Computed values

HSE06-D3(BJ)//r2SCAN+rVV10 gives the reaction Ru(acac)2(CO)2 → RuC12H14O6* (in which the surface's O-H bond parts; Ru(acac)2(CO)2 = bis(acetylacetonato)dicarbonylruthenium) on wz-CoO(0001) with 5.7 bridging OH nm⁻², as a model of the native oxide on cobalt (1.40 nm² cell) (remark: not checked against measurements) an adsorbed-product state energy with respect to the isolated reactants of -1.60 eV.
RPBE//r2SCAN+rVV10 predicts that the reaction Ru(acac)2(CO)2 → C12H13O6Ru* + H* (by C-H scission, with the H going to the surface's N; Ru(acac)2(CO)2 = bis(acetylacetonato)dicarbonylruthenium) on clean (100)-oriented TiN surface (1.78 nm² cell) (remark: not checked against measurements) has an annealed-surface reaction energy, separated reactants to adsorbed products of 1.12 eV.
r2SCAN+rVV10 gives the reaction TiBr4 → TiBr3* + Br* at a full inhibitor layer of aniline (bound by aniline → C6H6N* + ½ H2; 1.9 per nm²) on bare Ru(0001) (1.57 nm² cell) (remark: not checked against measurements) an adsorbed-product state energy with respect to the isolated reactants of -4.12 eV.
optB88-vdW//r2SCAN+rVV10 gives the reaction AlEt3 → C6H14Al* + H* (by C-H scission; AlEt3 = triethylaluminium) at a full inhibitor layer of aniline (bound by aniline → C6H6N* + ½ H2; 2.7 per nm²) on clean tungsten (110) surface (1.48 nm² cell) (remark: not checked against measurements; the inhibitors move aside, over an unknown barrier) an adsorbed-product state energy with respect to the isolated reactants of -0.76 eV.
r2SCAN+rVV10 predicts that the reaction PCl3 → PCl2* + Cl* on Ge(100)-(2×1):H with one H per dimer atom (1.28 nm² cell) (remark: not checked against measurements; other bonds change too) has an adsorbed-product state energy with respect to the isolated reactants of -0.44 eV.
r2SCAN+rVV10 gives the reaction WCl5 → WCl4* + Cl* on clean molybdenum (110) surface (1.12 nm² cell) (remark: not checked against measurements; a structure isn't fully relaxed) an annealed-surface reaction energy, separated reactants to adsorbed products of -7.26 eV.
r2SCAN+rVV10 predicts that the reaction O-H* + Hf(NO3)4 → O-Hf(NO3)3* + HNO3 at a full inhibitor layer of aniline (bound by aniline + OH* → C6H6N* + H2O; 4.2 per nm²), less one molecule per cell, on amorphous HfO2 with 6.7 OH per nm² (1.19 nm² cell) (remark: not checked against measurements; one patch of a glass that a learned potential made) has an energy of the separated products relative to the separated reactants of -0.97 eV.
ωB97M-V//r2SCAN+rVV10 predicts that the reaction C-H* + RuO4 → C-(RuO4·H)* on OCH₃-covered SiO₂(101) in the α-cristobalite phase with an areal density of 4.9 OCH₃/nm² (1.63 nm² cell) (remark: not checked against measurements) has an annealed-surface reaction energy, separated reactants to adsorbed products of -2.93 eV.
optB88-vdW//r2SCAN+rVV10 predicts that the reaction [C5H7O2]* + Ru(chd)(CO)3 → [C5H7O2]Ru(chd)(CO)2* + CO (Ru(chd)(CO)3 = tricarbonyl(1,3-cyclohexadiene)ruthenium) at a full inhibitor layer of acetylacetone (enol) (bound by Hacac → C5H7O2* + ½ H2; 2.7 per nm²), less one molecule per cell, on clean copper (111) surface (1.48 nm² cell) (remark: not checked against measurements) has an adsorbed-product state energy with respect to the isolated reactants of -0.04 eV and an energy of the separated products relative to the separated reactants of 0.58 eV.
ωB97M-V//r2SCAN+rVV10 predicts that the reaction Si-H* + HfCp(NMe2)3 → Si-Hf(C5H5)(NMe2)2* + HNMe2 (HfCp(NMe2)3 = (cyclopentadienyl)tris(dimethylamido)hafnium) on β-Si₃N₄(0001) surface terminated with 6.0 Si-H and 6.0 NH groups per nm² (1.50 nm² cell) (remark: not checked against measurements) has an energy of the separated products relative to the separated reactants of 0.69 eV.
HSE06-D3(BJ)//r2SCAN+rVV10 predicts that the reaction Ru(cymene)(chd·H)* + H2 → RuH(cymene)* + chd·H2 on Si(100)-(2×1), with one H on each dimer atom, carrying the product of Si-H* + Ru(cymene)(chd) → Si-Ru(cymene)(chd·H)* (1.18 nm² cell) (remark: not checked against measurements; the gaseous product is hardly bound there; the precursor's own reaction is doubtful) has an adsorbed-product state energy with respect to the isolated reactants of -0.38 eV.
HSE06-D3(BJ)//r2SCAN+rVV10 predicts that the reaction Ru(EtCp)2 → Ru(EtCp)* + EtCp* (Ru(EtCp)2 = bis(ethylcyclopentadienyl)ruthenium) on amorphous Al₂O₃ with a surface F density of 7.2 nm⁻² (1.11 nm² cell) (remark: not checked against measurements; one patch of a glass that a learned potential made; the slab has a lower form) has an adsorbed-product state energy with respect to the isolated reactants of 1.75 eV.